Calculated properties

amorphous mixed oxide of indium, gallium and zinc in the atomic proportions 5:1:3, O atom (bonded to 2 In and 2 Zn; 3.58 Å from the defect) at interstitial H (charge -1; as a hydroxyl; nearest metals In at 2.5 Å, In at 2.5 Å, Zn at 2.5 Å, In at 2.6 Å and In at 2.7 Å) by DFT-r2SCAN (remark: such values missed their lab check; a learned potential made the glass; it may ionize in a larger cell; metals trap two of the electrons, and in HSE06 such forms are almost never as stable as charge +1; includes a lasting rearrangement of the glass) => ¹⁷O QCC (C_Q) 2.95 MHz, electric field gradient asymmetry parameter 0.29
fluorite CaF2, K substituting for Ca by DFT-r2SCAN => closest potassium–fluorine distance, charge state 0 2.49 angstrom, off-center displacement of K (charge state 0) 0.06 angstrom
amorphous In-Ga-Zn oxide (In:Ga:Zn = 2:3:1), O atom (bonded to 1 In, 2 Ga and 1 Zn; 2.61 Å from the defect) at an O vacancy holding one H (charge +1; as H on metal; the missing O was bonded to 2 In, 1 Ga and 1 Zn; nearest metals Ga at 2.1 Å, In at 2.2 Å, Zn at 2.3 Å, In at 2.9 Å and Ga at 3.5 Å) by HSE06 on r2SCAN geometries (remark: such values missed their lab check; a learned potential made the glass) => ¹⁷O QCC (C_Q) -2.71 MHz
SiO2(101) (α-cristobalite, 4.9 single silanols/nm²), band of the Si-O stretch of OH bonded to Si (the higher in wavenumber of 2 such; one mode per cell) at the reacting site after the step O-H* + HfCp(NMe2)3 → O-Hf(C5H5)(NMe2)2* + HNMe2, 1.6 nm² cell by rev-vdW-DF2 (remark: not checked against measurements; the product may have lower forms) => per-cell infrared absorption intensity for light polarized normal to the surface 64 km/mol
gaseous TeH(OtBu), name: (tert-butoxo)hydridotellurium by ωB97M-V//ωB97X-D3(BJ) (remark: not checked against measurements; the ion is at best metastable) => ionization energy (adiabatic) 7.97 eV
CCHCHO* dissociation to CCHCO* + H* at the (111) surface of platinum by harmonic transition-state theory on optB88-vdW//rev-vdW-DF2 (remark: the same calculation in rev-vdW-DF2 missed its lab check on barriers) => 200 °C forward rate constant, log10(k/s⁻¹) 8.0, 300 °C forward rate constant, log10(k/s⁻¹) 9.0, 400 °C forward rate constant, log10(k/s⁻¹) 9.7, log₁₀(k_−1/s⁻¹), reverse step, per site with θ = 1 for each reacting adsorbate, T = 300 °C 5.1
splitting of surface-bound CH3CH2I into surface-bound CH3CHI and one hydrogen adatom on iridium (111) precovered with methylcyclopentadienyl at an areal density of 1.9 nm⁻², 1.61 nm² cell by harmonic transition-state theory on RPBE//rev-vdW-DF2 (remark: the barrier may be too high, as the path starts above the reactants' lowest state) => log₁₀(k_−1/s⁻¹), reverse step, per site with θ = 1 for each reacting adsorbate, T = 300 °C 3.7
tetragonal PbZr0.5Ti0.5O3(001) thin film (space group P4mm) with rhodium (001) top and bottom electrodes shorted together, 16 cation planes thick, ending in (Zr,Ti)O2 below and PbO above, ordered alloy, fcc Rh strained to fit the film, single domain, polarized away from the top interface by r2SCAN+rVV10 (remark: not checked against measurements; the electrode is strained by up to 6.0%; an interface reacted) => normalized out-of-plane polarization P/P_bulk in the middle of the film 97 %
InGaZnO4 in P2/m, N on O's site next to N on O's site, Ga and Zn ordered in rows, charge +1, spin 1/2, on the O site with 2 Ga and 2 Zn at a mean 1.99 Å and the O site with 2 Ga and 2 Zn at a mean 1.99 Å, about C2h symmetry, nucleus: N with 1 N at 1.39 Å, 1 Ga at 1.85 Å and 2 Zn at 2.27 to 2.29 Å, part of the defect and with the most spin, mean of 2 alike by PBEsol on HSE06 geometries (remark: the sign means little, as η is near 1) => e²Qq/h (¹⁴N) -2.98 MHz
cubic Y2O3, Ge substituting for Y adjacent to an Y vacancy defect, charge -1, spin 1/2, on the Y site with 6 O at a mean 2.28 Å and the Y site with 6 O at a mean 2.28 Å, about C1 symmetry, nucleus: O with 1 Ge at 1.81 Å and 3 Y at 2.49 to 2.67 Å, 2.68 Å from the atom with the most spin by r2SCAN on HSE06 geometries (remark: this charge is never the stable one) => eQV_zz/h at the ¹⁷O nucleus -6.17 MHz, N↑ − N↓ in the atom's Voronoi cell 0.076 electrons
Ni3Sn4 in C2/m, (101) top surface, current along [010], single crystal with fully diffuse surfaces by r2SCAN + a Boltzmann size-effect model (remark: not checked against measurements; its bulk resistivity comes from a calculation that missed its lab check) => resistivity of a 5 nm wide square wire at 295 K 27.5 μΩ cm, resistivity of a 10 nm wide square wire at 295 K 18.2 μΩ cm, resistivity of a 20 nm wide square wire at 295 K 13.5 μΩ cm
gas-phase reaction TiBr(OMe)3 → Ti(OMe)3 + Br by a collision-limit estimate on CCSD(T)//PBE0-D3(BJ) (remark: not checked against measurements) => log10 of the upper limit to the high-pressure-limit rate constant (s⁻¹) at 200 °C -21.7, log10 of the upper limit to the high-pressure-limit rate constant (s⁻¹) at 300 °C -14.8, log10 of the upper limit to the high-pressure-limit rate constant (s⁻¹) at 400 °C -10.0
CuCl(110), reaction Cu* + Cl* + 2 pyridine(g) → Cu vacancy + CuCl(py)2(g) (py = pyridine) at a top Cu atom (originally bonded to 3 Cl), 1.60 nm² cell by HSE06-D3(BJ)//r2SCAN+rVV10 (remark: not checked against measurements; the whole slab distorted, so it may not be the real surface) => energy change of the overall reaction per etched atom 0.66 eV
Ru(0001), with a quarter layer of O in hcp hollows (2×2), surface Ru atom (bonded to H and 9 Ru; 1.2 Å below the adsorbate-free surface's top heavy atom) beside intact adsorbed SiH2(NHtBu)2, coverage 0.57 per nm² by PBEsol ΔSCF on r2SCAN+rVV10 geometries (remark: its lab check passed, but had no case like this; at best metastable, as a reacted form is lower) => EB(Ru 3d5/2) (EF = 0, calibrated to one experimental line) 279.63 eV, Ru 3d5/2 core-level shift with respect to the substrate line -0.36 eV
CoSi in P213, free-standing 1.35 nm diameter [110] nanowire, 84 atoms per repeat, as Co42Si42, 300 K, current along the wire by RPBE on rescaled r2SCAN geometries (remark: not checked against measurements) => ballistic conductance at E − EF = -0.2 eV 2.14 G₀, ballistic conductance at E − EF = -0.1 eV 1.95 G₀, ballistic conductance at E − EF = +0.1 eV 2.16 G₀, ballistic conductance at E − EF = +0.2 eV 2.00 G₀
CH3C(CH2)NC(CH3)NCH(CH2)CH2(ads) → CH2CH(CH2)NC(CH3)NC(CH2)CH2(ads) + H(ads) on Al-terminated NiAl(100) by r2SCAN+rVV10//rev-vdW-DF2 (remark: not checked against measurements) => ΔE of reaction with adsorbates at infinite separation -0.59 eV
polar orthorhombic (Pca21) ZrO2 with Tb on 6.25% of the cation sites and compensating vacancies on 1.56% of the O sites, stress-free, one quasi-random Zr30Tb2O63 cell by HSE06 on r2SCAN+rVV10 geometries (remark: not checked against measurements; 4f levels left out) => calculated energy gap (counting any defect levels) 5.03 eV
alpha-AlF3(11-20), reaction Al* + TMEDA(g) → Al(TMEDA)* (TMEDA = tetramethylethylenediamine) at a top Al atom (originally bonded to 5 F), 1.39 nm² cell by rev-vdW-DF2//r2SCAN+rVV10 (remark: not checked against measurements) => reaction energy of ligand uptake -2.68 eV
W in Pm-3n, dissolved Si by optB86b-vdW on r2SCAN geometries (remark: the same calculation in r2SCAN missed its lab check) => activation energy for interstitial diffusion at equilibrium, referenced to the most stable site 5.09 eV
a Si dangling bond (backed by two Si and one O) with added S near the interface of HfO2/SiO2 on Si(001), 0.5 Å into the Si from interface 4, the lower (001) face of Si against SiO2 by DFT-HSE06 (remark: one site in one model; a lower structure may be missing; the passivant also bonds to other atoms; its rebonding leaves an atom further out short of a bond; this method missed its lab check) => (+1/0) charge transition level above the Si VBM 0.28 eV
TaN in P-62m, Os substituting for Ta, the lowest of the inequivalent sites, rich limits set by the pure elements or spontaneous vacancies, ignoring other compounds by PBEsol on r2SCAN geometries (remark: not checked against measurements; may not be converged with the cell's size) => solution energy of Os under Ta-rich conditions, relative to bulk Os 4.05 eV, solution energy of Os under N-rich conditions, relative to bulk Os 1.36 eV
gas-phase oxygen atom transfer reaction Ir(CH2CHCH2)(CO)2 + N2O → IrO(CH2CHCH2)(CO)2 + N2 by PBE0-D3(BJ)//ωB97X-D3(BJ) (remark: the same calculation in ωB97M-V missed its lab check on activation energies; a far lower saddle may exist) => singlet TS enthalpy at 298 K with respect to the isolated reactants (step 2 of 2) 194.5 kJ/mol
TiSi2 in Cmcm, free-standing 0.78 nm diameter [100] nanowire, 12 atoms per repeat, as Ti4Si8 by DFT-r2SCAN (remark: magnetic here, unlike the bulk, perhaps spuriously) => largest atomic moment, m_max 0.89 μ_B, minimum atomic magnetic moment m_min (negative when opposite to the largest moment) -0.34 μ_B, sum of local magnetic moments per 12-atom cell 0.18 μ_B
3C-GaP, Mg substituting for Ga adjacent to O substituting for P, charge -1, spin 1/2, about Cs symmetry, nucleus: Ga with 3 P at 2.36 to 2.38 Å, with the most spin by r2SCAN on HSE06 geometries (remark: the isotropic part lacks core polarization; in a test radical the isotropic part was over 25% off the all-electron value) => isotropic hf interaction constant a of ⁶⁹Ga 1869 MHz, ⁶⁹Ga anisotropic hyperfine parameter b (A∥ = a + 2b) 86.7 MHz
fluorinated anatase TiO2(001), with 4.7 terminal F per nm², etch step *TiF + HCl(g) → *TiF-Cl + H (on 1 O) (HCl splitting its H-Cl bond), 1.28 nm² cell by ωB97M-V//r2SCAN+rVV10 (remark: not checked against measurements) => energy of adsorption before the reaction step (negative if bound) -0.36 eV, reaction energy referenced to the separated reactants -0.73 eV
amorphous ternary oxide containing indium and gallium in a mole ratio of 1 to 1, Ga atom (bonded to 4 O; to 5 O without the defect; 2.95 Å from the defect) at an O vacancy holding one H (charge -1; as H on metal; the missing O was bonded to 1 In and 2 Ga; nearest metals Ga at 1.7 Å, In at 2.0 Å, Ga at 3.0 Å, Ga at 3.5 Å and Ga at 3.5 Å) by LAK on r2SCAN geometries (remark: such values missed their lab check; a learned potential made the glass; it may ionize in a larger cell; metals trap two of the electrons, and in HSE06 such forms are almost never as stable as charge +1; includes a lasting rearrangement of the glass) => ⁷¹Ga quadrupolar coupling constant C_Q -10.0 MHz
silicon (111) surface, initially bare with a (2×2) adatom and rest-atom structure, with 15.6 × 10¹⁴ Br atoms/cm² adsorbed, reaction 1/2 Br2(g) → Br(surface), 1.53 nm² cell by RPBE//r2SCAN+rVV10 (remark: r2SCAN+rVV10 missed its lab check on metals; a rebuilt layer, which a real surface needn't reach) => mean energy change of the reaction on going from zero to this coverage -1.08 eV, incremental reaction energy, averaged from 11.7 per nm² up to this coverage -0.57 eV
gaseous ZrCl3(NC4H8), name: trichloro(pyrrolidino)zirconium by binary-encounter-Bethe (BEB) theory on G0W0 levels//ωB97X-D3(BJ) (remark: not checked against measurements) => total ionisation cross section σ_ion for 10 eV electrons 0.0724 Å², total ionisation cross section σ_ion for 12 eV electrons 0.473 Å², total ionisation cross section σ_ion for 15 eV electrons 3.90 Å², total ionisation cross section σ_ion for 20 eV electrons 10.3 Å², total ionisation cross section σ_ion for 30 eV electrons 19.1 Å², total ionisation cross section σ_ion for 50 eV electrons 26.1 Å²
surface reaction CH2C(O)O(ads) + O(ads) → CHC(O)O(ads) + OH(ads) on Rh(100) by rev-vdW-DF2 (remark: this method missed its lab check) => E_act vs. separately adsorbed reactants 1.29 eV
aqueous-phase reaction of NH2O⁻ with Ge(OH)3-GeH3 (Ge cluster model) that breaks the Ge-Ge bond, 3 further explicit waters, etchant at 1 mol/L, associative path by r2SCAN-D4/SMD//B3LYP-D4 (remark: this method missed its lab check) => Gibbs free energy of the product complex relative to the separated reactants at 25 °C -20.4 kJ/mol
a C dangling bond (backed by three Si, a C adatom over a second-layer C) near the interface of SiO2 on the polar faces of 4H-SiC (model 2), 0.5 Å into the amorphous SiO2 from interface 1, the Si face, (0001), of 4H-SiC against SiO2, total charge 0, reaction: C• + H2 → C-H + H by HISS (remark: one path at one site in one model; the same calculation in HSE06 missed its lab check) => asymptotic reaction energy (separated reactants to separated products) -0.19 eV
AlHCl2 adsorbed on Al/Cu-terminated η2-CuAl(001) (axes b < c < a) by detailed balance with unit sticking on optB88-vdW//rev-vdW-DF2 (remark: the same calculation in rev-vdW-DF2 missed its lab check on binding energies) => log10 of the rate constant for desorption in s⁻¹ at 200 °C -5.2, log10 of the rate constant for desorption in s⁻¹ at 300 °C -1.4, log10 of the rate constant for desorption in s⁻¹ at 400 °C 1.2